Calculated properties

an O vacancy near the interface of amorphous La2O3 on amorphous SiO2, 3.3 Å into the amorphous SiO2 from interface 2, at a site bonded to 2 Si; TASK (remark: one site in one model; a nearby site is lower; a lower state of another sort isn't counted; the same calculation in HSE06 missed its lab check); (+2/0) charge transition level above the a-La2O3 VBM: 0.56 eV
an O vacancy near the interface of amorphous La2O3 on amorphous HfO2, 4.1 Å into the amorphous HfO2 from interface 2, at a site bonded to 3 Hf; TASK (remark: one site in one model; a metastable level in HSE06; the glass itself may hold the carrier; the same calculation in HSE06 missed its lab check); (0/-1) charge transition level above the a-La2O3 VBM: 3.89 eV